Simulation summary

According to r2SCAN, ZnHgSe2 in Cm (+2% strain applied along the [001] axis) has a strain-induced change in total energy of 1.783 meV per atom and a longitudinal stress in uniaxial tension (+) or compression (−) of 1.116 GPa. At the r2SCAN level, KAg3ZrSe4 in P-43m (+1.6% strain applied along the [110] axis) (remark: without LO-TO splitting) shows a highest-frequency Γ mode without LO–TO splitting of 283 1/cm. At the PBEsol level, Na2CuAsSe4 in I-42m shows a lowest zone-center optical phonon frequency (negative if imaginary) of 48.43 1/cm. According to r2SCAN, MoTaCN in P31m (remark: doubtful) has a bulk resistivity at room temperature of 49.6 μΩ cm. At the PBEsol level, Ba4CdTe5 in I4/mmm shows a bulk modulus B0 of 33 GPa. At the r2SCAN level, YNi4Ge in Cmmm shows an atomic volume of 13.7 A^3/atom. According to PET-MAD-S 1.6 (machine-learned potential), Ca3Al2As4 in C2/c ((010)-plane biaxial strain: -1.2%) (remark: without LO-TO splitting) has a highest-frequency Γ mode without LO–TO splitting of 377 1/cm. At the PBEsol level, BaScSe2 in R-3m shows a bulk modulus B0 of 62 GPa. According to PBEsol, Ca2HfSnO6 in C2/m (on the lattice of Sr2HfSnO6) (remark: without LO-TO splitting) has a highest-frequency Γ mode without LO–TO splitting of 709 1/cm. At the rVV10 level, stannic chloride in I-42m shows a lowest zone-center optical phonon frequency (negative if imaginary) of 65.83 1/cm. At the mBEEF level, YZrTe in P4/nmm (lattice parameters set to ScZrTe values) shows a DOS near EF (about ±0.2 eV) of 0.506 states/eV per atom. Measurements on InCl (P213) find a formation enthalpy of -186 kJ/mol (298 K). At the LDA level, InCl in Cmcm (remark: doubtful: it includes the strain energy of another functional's geometry) shows a heat of formation of -0.89 eV atom⁻¹. At the r2SCAN level, Ba2ZrS2Se2 in I4/mmm shows an atomic volume of 29.3 A^3/atom. At the PET-OMAD-S (machine-learned potential) level, Na2SrGeBr6 in R3 (lattice parameters set to Na2SrSnBr6 values) (remark: without LO-TO splitting) shows a highest-frequency Γ mode without LO–TO splitting of 156 1/cm. At the PET-MAD-S 1.6 (machine-learned potential) level, CuSn4 in Ccce (-1% uniaxial strain along [010]) (remark: doubtful; without LO-TO splitting) shows a highest-frequency Γ mode without LO–TO splitting of 159 1/cm. At the optB86b-vdW level, Ti3Zn6Si2Ge in C2/m (remark: doubtful: it includes the strain energy of another functional's geometry) shows a TiZn2Si–TiZn2Ge mixing energy (P4/mmm endmembers as reference) of 2.106 meV per atom.